Simulation summary

r²SCAN+rVV10 and r²SCAN predicts that tin diselenide in #122 has a C11 of 29.3 GPa, a C12 of 6.1 GPa, a C13 of 21.5 GPa, a C33 of 38.2 GPa, a C44 of 20.6 GPa and a C66 of 11.5 GPa.